We ran PET-OMAD-S (machine-learned potential) on B6Sb in No. 166 and found that its C44 is 117.6 GPa, its ν (Hill average) is 0.186, its polycrystalline longitudinal sound velocity is 8.622 km s⁻¹, its polycrystalline transverse sound velocity is 5.354 km s⁻¹ and its θD^el is 810.6 K.
We ran MACE-MPA-0 (machine-learned potential) on Sr2AlTaO6 in No. 123 (same cell size and shape as Ba2AlTaO6) and found that its C44 is 93.10 GPa, its ν (Hill average) is 0.211, its polycrystalline longitudinal sound velocity is 6.189 km s⁻¹, its polycrystalline transverse sound velocity is 3.744 km s⁻¹ and its θD^el is 518.9 K.